First-principles data

## NpO5Se (space group #11), isolated sheet, 1 layer
rVV10 results
electron affinity: 5.67 eV